Simulation summary

PET-OMAD-S (machine-learned potential) predicts that orthorhombic In$_2$AlP$_3$ (space group Imm2) has a volume of 23.6 Å³ per atom.
PBEsol predicts that rhombohedral Ga$_7$P$_4$Sb$_3$ (space group R3m) has a formation energy of -0.21 eV per atom.
HSE06 predicts that Mo3Se4Te2 (space group P-3m1) has a theoretical band gap of 0.00 eV.
LDA+U predicts that Zn4SSe2Te (space group Cmmm) has a density of states within about 0.2 eV of the Fermi level of 0.281 states/eV per atom.
HSE06 predicts that SrSO4 (space group I41/amd) has a theoretical smallest direct gap of 7.674 eV.
PBEsol predicts that trigonal InAl$_2$P$_2$As (space group P3m1) has a static dielectric constant of 12.0.
LDA predicts that monoclinic ordered CdSe$_{0.8}$Te$_{0.2}$ (space group C2/m) has a volume of 22.9 Å³ per atom.
MACE-MPA-0 (machine-learned potential) predicts that Ag2ZnSiS3Se (space group Cm) has a formation energy of -0.45 eV per atom.
PBEsol gives hexagonal NbPdGe (space group P6$_3$mc) a theoretical band gap of 0.00 eV.
BEEF-vdW predicts that trigonal BaBiAsO$_6$ (space group P312) has a bulk modulus of 80 GPa.
TASK predicts that tetragonal CuFeI$_4$ (space group I-4) (remark: not the ground state) has a net magnetic moment of 0.83 μB per atom.
r²SCAN predicts that monoclinic RbPbSbBr$_4$Cl$_2$ (space group C2) has a highest zone-centre vibration of the computed cell of 215.1 cm⁻¹ and an energy of mixing from RbPbSbCl6 and RbPbSbBr6 in the P312 structure of -0.961 meV/atom.
PBEsol predicts that orthorhombic WPd$_2$ (space group Immm) has a lowest optical phonon at the zone centre (negative if imaginary) of 121.7 cm⁻¹.
HSE06 predicts that monoclinic Cu$_2$ZnSiSSe$_3$ (space group Cm) (+1.6% biaxial strain in the (001) plane) has a lowest optical phonon at the zone centre (negative if imaginary) of 68.52 cm⁻¹.
HSE06 gives tetragonal NiAu (space group P4/nmm) (at 8 GPa) (remark: doubtful: the cell isn't fully relaxed) a net magnetic moment of 0.46 μB per atom.
vdW-DF3-opt2 predicts that tetragonal CaYS$_2$ (space group P4/mmm) has a density of states within about 0.2 eV of the Fermi level of 0.287 states/eV per atom and a mean Fermi velocity of 7.944 10⁵ m/s.